Calculated properties

| crystal | space group | system | method | remark | result |
|---|---|---|---|---|---|
| CoMnN | P4/mmm, tetragonal | (110) facet | r2SCAN | - | work function 3.84 eV |
| Sc2VTe5 | R-3m, rhombohedral | - | r2SCAN+rVV10 | the magnetic order is undecided | magnetic moment 0.16 μB/atom |
| HfFeNi4 | F-43m, cubic | (100) facet | r2SCAN | - | work function 4.56 eV |
| Ca3TiOS4 | Pnnm, orthorhombic | - | r2SCAN | - | volume 20.5 Å³/atom |
| CuInO(AsO4) | P-1, triclinic | - | r2SCAN+rVV10 | - | density 5.73 g/cm³; energy above competing phases 27 meV/atom; cohesive energy 4.44 eV/atom |
| CoNiIn3 | C222, orthorhombic | - | LDA | - | volume 16.8 Å³/atom |
| Ni2IrO5 | P-1 | - | r2SCAN+U | - | volume 9.8 Å³/atom |
| Fe2PdSb6 | P21/c | double counting: fixed, bands: r2scan, kelvin: 600 | r2SCAN+DMFT at 600 K with a fixed double counting, paramagnetic | - | paramagnet's gap by DMFT 0.0 eV; paramagnet's largest lasting local moment along one axis by DMFT 0.45 μB; largest instantaneous local moment along one axis by DMFT 1.72 μB |